Calculated properties

Ta44WB90 (C2/m) by r2SCAN meta-GGA => atomic volume 9.1 Å³/atom
Nb4GaB (Cmcm) by r2SCAN meta-GGA => atomic volume 15.2 Å³/atom
In4SeS5 (Pmmn) by r2SCAN meta-GGA => atomic volume 24.8 Å³/atom
Pd3Pt2Sb (Cmmm) by r2SCAN meta-GGA => atomic volume 15.8 Å³/atom
Tb-Pt-In compound Tb3Pt2In3 (P-62m) by r2SCAN meta-GGA => atomic volume 23.4 Å³/atom
AlRuO4 (aluminum ruthenium oxide) (P2_1/c) by HSE06 hybrid DFT => atomic volume 9.7 Å³/atom
HfNb2C2 (hafnium niobium carbide) (Immm) by r2SCAN meta-GGA => atomic volume 13.9 Å³/atom
CsPaO3 (cesium protactinium oxide) (Pm-3m) by r2SCAN meta-GGA => atomic volume 17.4 Å³/atom
YInTe2 (R-3m) by r2SCANh => atomic volume 34.2 Å³/atom
Sr-Y-Pd compound SrYPd2 (P4/mmm) by r2SCAN+rVV10 => atomic volume 23.1 Å³/atom
BiTa3O9 (bismuth tantalum oxide) (Pnma) by HSE06 hybrid DFT => atomic volume 12.1 Å³/atom
La-Pd-Cu compound LaPd6Cu6 (Immm) by r2SCAN meta-GGA => atomic volume 14.6 Å³/atom